Computed values

compound & theory & remark & log10 of the forward rate constant in s⁻¹ (200 °C) & log10 of the forward rate constant in s⁻¹ (300 °C) & log10 of the forward rate constant in s⁻¹ (400 °C) \\
\hline
reaction Ru(cyclo[C(CH2CH2)CHCHCHCH])(EtCp)* → Ru(EtCp)* + cyclo[C(CH2CH2)CHCHCHCH]* on Ru(10-11) & harmonic transition-state theory on r²SCAN+rVV10//rev-vdW-DF2 & the same calculation in rev-vdW-DF2 missed its lab check on barriers; an adsorbate's ring lies on the surface, and has nearly left its metal & 10.1 & 10.7 & 11.0 \\